DFT results

PdMnAs in Pnma
functional: r2SCAN
N(EF): 0.25 per eV per atom

NbIr₃Ba₄O₁₂ in R3̄m
functional: r2SCAN
bulk modulus B: 146 GPa

Zn₂RuMn in I4/mmm
functional: r2SCAN + SOC
magnetocrystalline anisotropy K: 2.47 MJ/m³
anisotropy energy E_ani: 0.84 meV per magnetic atom
anisotropy field Ba: 6.4 T
magnetic hardness parameter: 1.83
upper limit of the energy product: 185 kJ/m³
spin magnetization μ₀M: 0.96 T

Mg₄YSr in F4̄3m
functional: r2SCAN
plasma energy: 3.49 eV
root mean square (RMS) electron velocity on the Fermi surface: 4.63 ×10⁵ m/s
ρλ: 19.2 ×10⁻¹⁶ Ω m²

MgNi2IrO6 in R3
functional: r2SCAN+U
hydrostatic pressure coefficient of the energy gap: -11.6 meV/GPa
theoretical volumetric deformation potential of the energy gap: 1.97 eV
theoretical derivative of the smallest direct gap with respect to ln V: 2.32 eV
slope of ln(magnetic moment) vs. ln(volume): 0.67
bulk modulus of elasticity: 170 GPa

C₂₈H₁₈Br₄CuF₂N₂O₂ in C2
functional: r2SCAN+rVV10
magnetic moment at the N site: 0.05 μB
magnetic moment at the Cu site: 0.62 μB
magnetic moment at the O site: 0.07 μB

USiPO in Pmc2₁
functional: r2SCAN
heat of formation: -1.37 eV/atom

Zn₂CuHf₃ in P4/mmm
functional: r2SCAN
total spin magnetic moment with spin-orbit coupling: 0.59 μB per formula unit

ZnCaOSe in Cmc2₁
functional: r2SCAN
me*: 0.26 m_0

SnRh₄Sc₃ in R3̄m
functional: r2SCAN
tin electric field gradient (Vzz): 0.43 ×10²¹ V/m²
quadrupole asymmetry parameter for tin: 0.00

CaIr2O6 in P-31m
functional: r2SCAN
shear modulus μ: 47.9 GPa
elastic modulus: 126 GPa
Poisson's ratio ν: 0.31
mass density: 7.46 g/cm3
bulk modulus of elasticity: 96.8 GPa
A^U: 0.76

AlCa₃Li₂ in P3̄m1
functional: r2SCAN
average Bader charge of Ca: 1.16 e
average Bader charge of Al: -3.49 e

VGaO₂ in C2/m
functional: HSE06
maximum absolute local magnetic moment on V (atomic-sphere integration): 1.48 μB

CuPt₆Ni₈ in P1̄
functional: r2SCAN
absolute local spin moment on Ni including SOC: 0.87 μB
absolute local spin moment on Pt including SOC: 0.35 μB
total spin magnetic moment with spin-orbit coupling: 8.47 μB per formula unit

MoTaTi₃ in C2/m
functional: r2SCAN
plasma energy: 3.47 eV
root mean square (RMS) electron velocity on the Fermi surface: 2.57 ×10⁵ m/s
ρλ: 11.3 ×10⁻¹⁶ Ω m²
lowest free-carrier plasma energy: 2.30 eV
ωp,max: 4.50 eV
ρλ product along the best axis: 7.01 ×10⁻¹⁶ Ω m²

W₂As₃ in P2₁/m
functional: r2SCAN
volume-normalised absorption cross-section of a small spherical particle in water over 400–700 nm: 10 μm²/μm³
volume-normalised absorption cross-section of a small spherical particle in water over 700–1350 nm: 5.0 μm²/μm³